Computed values

crystal & symmetry & system & functional & mean atomic volume [A^3/atom] \\
\hline
Na$_3$TeF & Pm-3m & +1% biaxial strain in the (001) plane & revTPSS & 20.9 \\